gas-phase ligand exchange Ni(CH2CHCH2)Cp + SiH3N(CH3)2 → Ni(N(CH3)2)Cp + SiH3CH2CHCH2 | transition-state theory with Eckart tunneling on PW6B95-D3(BJ)//ωB97X-D3(BJ) (remark: not checked against measurements; needs a change of spin, so may be far slower) | decadic logarithm of the infinite-pressure rate coefficient in cm³ s⁻¹ molecule⁻¹ for the triplet route at 100 °C: -31.2 | decadic logarithm of the infinite-pressure rate coefficient in cm³ s⁻¹ molecule⁻¹ for the triplet route at 200 °C: -27.9 | decadic logarithm of the infinite-pressure rate coefficient in cm³ s⁻¹ molecule⁻¹ for the triplet route at 300 °C: -25.7 | decadic logarithm of the infinite-pressure rate coefficient in cm³ s⁻¹ molecule⁻¹ for the triplet route at 400 °C: -24.1
elemental silicon, O_i-S_Si complex, charge 0, Cs symmetry, local vibrational mode: the 2nd highest of 2, mostly of atoms other than the defect's O and S | r2SCAN | ν_harm(¹⁸O) − ν_harm(¹⁶O) for isotopic substitution of the defect O: -0.7 cm-1
Cl atom loss from gaseous AsCl2 to form AsCl | B2GP-PLYP-D3(BJ)//ωB97X-D3(BJ) (remark: not checked against measurements) | bond dissociation energy D_0: 3.10 eV
gaseous V(NEtMe)3, name: tris(ethylmethylamido)vanadium | ωB97M-V//ωB97X-D3(BJ) | ground-state spin multiplicity (2S + 1): 3
interstitial H near the interface of pseudomorphic Al0.25Ga0.75N on GaN(0001), 2.5 Å into the Al0.25Ga0.75N from interface 1, the Ga face, (0001), of GaN against Al0.25Ga0.75N, bonded to 1 Ga + 1 N at charge +1, bonded to 1 Al + 2 Ga at charge -1 | HSE06 (remark: one site in one model; this method missed its lab check) | isotropic H-1 hyperfine coupling constant of the atom with the largest spin density, charge state 0: 1184.1 MHz
monoclinic HfO2(010) between Pt(111) electrodes, O atom (bonded to 2 Hf at 2.00 to 2.06 Å and 1 Pt at 2.07 Å; 2.0 Å into the monoclinic HfO2(010) from the electrode's outer plane) in a stack | r2SCAN ΔSCF (remark: atoms' shifts narrowly missed their lab check; one small model of the interface; the shift's zero is unsure by a few tenths of an eV) | E_B − ⟨E_B⟩ for O 1s (average taken in monoclinic HfO2(010), 3–5.5 Å from the metal): -0.41 eV
oxygen-deficient Mg-doped rutile TiO2 (1 Ti-site Mg and 1 O vacancy in 8 f.u.), lowest arrangement found, (001) film at -2% biaxial strain, space group Cm | r2SCAN+rVV10 (remark: not checked against measurements) | O weight at the valence band maximum (VBM): 0.98 | Ti contribution to the conduction band minimum: 0.93 | O contribution to the conduction band minimum: 0.07
an N dangling bond (backed by two Si and one Al) near the interface of Si3N4 on the polar faces of Al0.25Ga0.75N, 1.2 Å into the amorphous Si3N4 from interface 1, the metal face, (0001), of Al0.25Ga0.75N against Si3N4, total charge 0, reaction: N-H + H′2 → N-H′ + HH′ | r2SCAN + harmonic transition-state theory (remark: one path at one site in one model; an end point may not be fully relaxed; more than one step, with one saddle converged; only H's modes are counted; no tunnelling; not checked against measurements) | hydrogen/deuterium rate ratio of the forward reaction at 125 °C: 4.2 | hydrogen/deuterium rate ratio of the forward reaction at 400 °C: 2.8
loss of H⁺ from [In(OH)(H2O)5]²⁺ to form [In(OH)2(H2O)4]⁺ in aqueous solution | PBE0-D3(BJ)/SMD//B3LYP-D4 with 12 explicit outer waters (remark: the same calculation in ωB97M-V/SMD missed its lab check; the method's mean absolute error on like measurements is 2.2 log units) | acid dissociation exponent at 25 °C: 1.4
polar orthorhombic (Pca21) Hf0.5Zr0.5O2 with La on 6.25% of the cation sites and Ta on 6.25% of the cation sites, (001) film at 0% biaxial strain, one quasi-random Hf14Zr14La2Ta2O64 cell | r2SCAN (remark: not checked against measurements) | cell length a: 5.291 angstrom | unit-cell parameter b: 5.089 angstrom | unit-cell dimension along the c axis: 5.114 angstrom
the gas-phase dissociative electron attachment e⁻ + SOF → SO⁻ + F | CCSD(T)//ωB97X-D3(BJ) (remark: not checked against measurements) | thermochemical threshold at 0 K: 2.52 eV
low-density non-crystalline InGaZnO4 (mass density 5.53 g/cm³), O atom (bonded to 3 In and 1 Zn; 3.52 Å from the defect) at an O vacancy (charge +2; the missing O was bonded to 1 Ga and 2 Zn; nearest metals Zn at 2.3 Å, Ga at 2.3 Å, Ga at 3.0 Å, Zn at 3.2 Å and Ga at 3.8 Å) | HSE06 on r2SCAN geometries (remark: such values missed their lab check; a learned potential made the glass; includes a lasting rearrangement of the glass) | oxygen-17 quadrupolar coupling C_Q: -3.33 MHz
isolated neutral Ru–Ag diatomic system, lowest electronic state found, relative to the separate atoms | scalar-relativistic r2SCAN (remark: not checked against measurements) | interatomic potential at 0.35 Å: 8235.7 eV | interatomic potential at 0.4 Å: 5641.4 eV | interatomic potential at 0.45 Å: 4020.7 eV | interatomic potential at 0.5 Å: 2966.3 eV | interatomic potential at 0.6 Å: 1695.4 eV | interatomic potential at 0.7 Å: 981.3 eV
thermal ALD of RhSi on Si-terminated MnP-type RhSi(011) (axes b < a < c) from Rh(Me-amd)(CO)2, then SiH4, doses: 10 Pa for 2 s then 100 Pa for 10 s, with 5 s purges, Me-amd: N,N'-dimethylacetamidinate | a mean-field microkinetic model on rev-vdW-DF2 (worse than guessing on published processes) (remark: this model missed its lab check; growth from the precursor alone may be false; the precursor already loosens a ligand as it lands; the model has no sink for the precursor's carbon, so any that stays limits growth; unlimited, CVD-like growth from an endless supply of gas, with solid C favoured) | net growth per cycle (GPC) of Rh at 200 °C: 3.5 atoms/nm² | net growth per cycle (GPC) of Si at 200 °C: 4.7 atoms/nm² | net growth per cycle (GPC) of Rh at 300 °C: 380 atoms/nm² | net growth per cycle (GPC) of Si at 300 °C: 500 atoms/nm² | net growth per cycle (GPC) of Rh at 400 °C: 14000 atoms/nm² | net growth per cycle (GPC) of Si at 400 °C: 19000 atoms/nm²
a-Al2O3 slab with 7.2 surface OH per nm², reaction O-[C4H12NSi]* + MoCp2H2 → O-MoH(C5H5)2* + [C4H12NSi]H (MoCp2H2 = bis(cyclopentadienyl)dihydridomolybdenum) at a full inhibitor layer of bis(dimethylamino)dimethylsilane (bound by SiMe2(NMe2)2 + H* → SiC4H12N* + C2H7N; 1.8 per nm²), less one molecule per cell,, 1.11 nm² cell, gas at 10 Pa | transition-state theory on r2SCAN+rVV10 (remark: not checked against measurements; from a constrained structure, not a true saddle; one patch of a glass that a learned potential made; the slab has a lower form; with estimated vibrations) | common logarithm of the net per-site reaction rate in s⁻¹ at 150 °C, competition from other reactions ignored: -26.7 | common logarithm of the net per-site reaction rate in s⁻¹ at 250 °C, competition from other reactions ignored: -21.9 | common logarithm of the net per-site reaction rate in s⁻¹ at 350 °C, competition from other reactions ignored: -18.6
amorphous InGaZnO_x (In/Ga/Zn molar ratio 10/1/1), O atom (bonded to 3 In and 1 Zn; 3.33 Å from the defect) at interstitial H (charge -1; as H on metal; nearest metals In at 1.9 Å, In at 2.3 Å, In at 2.9 Å, Ga at 3.1 Å and Ga at 3.4 Å) | r2SCAN (remark: not checked against measurements; a learned potential made the glass; usually not the lowest form at this charge; without the cell's charged background, about 0.2 eV higher per unit of positive charge; with the core hole its sign may differ) | initial-state O 1s binding energy relative to the average for oxygen in the defect-free film: 0.10 eV | O 1s BE shift (initial state only, same atom, defective minus pristine): 0.04 eV
monoclinic HfO2 [P21/c], N on O's site, on the O site with 3 Hf neighbours at a mean 2.08 Å, net spin 0 μB at charge +3 and 1 μB at charge +2, in a metastable form at charge +3 | DD-r2SCAN (remark: one charge is never the lowest (negative U); a lower electronic state was found; the host itself traps this carrier about as well) | (2+/3+) defect level above the top of the valence band: 0.68 eV | (2+/3+) defect level below the bottom of the conduction band: 5.90 eV
the reaction Al(C2H5)2Cl* → Al(C2H5)Cl* + C2H5* on Al/Ir-terminated IrAl(110) | harmonic transition-state theory on rev-vdW-DF2 (remark: this method missed its lab check on barriers) | decadic logarithm of the forward rate coefficient in s⁻¹ at 200 °C: 11.9 | decadic logarithm of the forward rate coefficient in s⁻¹ at 300 °C: 12.0 | decadic logarithm of the forward rate coefficient in s⁻¹ at 400 °C: 12.1 | lg(k_rev/s⁻¹) at 300 °C, site-normalised, unit coverages: 8.4 | log10 of the reactive sticking probability at 300 °C: 0.0
O vacancy near the SiO2/GaN interface, polar faces of GaN, 0.7 Å into the amorphous SiO2 from interface 1, the Ga face, (0001), of GaN against SiO2, total charge +2, reaction: H in the O vacancy + H on a nearby anion → the vacancy + H2 | r2SCAN (remark: one path at one site in one model; not checked against measurements) | reverse reaction barrier: 0.99 eV
tritantalum pentanitride [Cmcm], point defect Al_Ta, on the 8f site with 6 N neighbours at a mean 2.09 Å | HSE06 | highest stable charge state: 2 e | q_min (lowest stable charge state): -2 e
SiO adsorbed on Ru(0001) precovered with 15.7 Si per nm², 1.02 nm² cell | optB88-vdW//rev-vdW-DF2 (remark: the same calculation in rev-vdW-DF2 missed its lab check on clean surfaces; the layer is metastable) | E_ads (negative if bound): -2.62 eV | E_ads − E_ads(clean surface), positive if weaker: 0.06 eV
Pca2₁ ZrO2 with 18.8% Y on cation sites, compensated by vacancies on 4.69% of O sites, stress-free, one quasi-random Zr26Y6O61 cell, single domain, axis 1 the long one and 3 along the polarization as counted from fluorite | PBEsol (remark: not checked against measurements; the polar phase is strongly distorted; a more distorted form of the stress-free polar phase is lower) | piezoelectric charge coefficient (d33): -0.6 pm/V | piezoelectric charge coefficient (d31): 5.0 pm/V | piezoelectric charge coefficient (d32): -1.6 pm/V | piezoelectric charge coefficient (d15): 5.3 pm/V | piezoelectric charge coefficient (d24): 15.2 pm/V | effective d33,f of a film clamped by its substrate, along c: 0.07 pm/V
amorphous InGaZnO_x (In/Ga/Zn molar ratio 2/1/1), O atom (bonded to 2 Ga and 2 Zn at 1.88 to 2.23 Å), defect-free, quenched sample 1 | r2SCAN with semicore states (remark: such values missed their lab check; a learned potential made the glass) | oxygen-17 quadrupolar coupling C_Q: 1.77 MHz
the gas-phase dissociative ionization e⁻ + Mn(MeCp)(CO)2 → Mn(MeCp)(CO) + CO⁺ + 2 e⁻ | r2SCAN-D4//ωB97X-D3(BJ) (remark: not checked against measurements; a ground state's spin is unsure) | thermochemical threshold at 0 K: 15.57 eV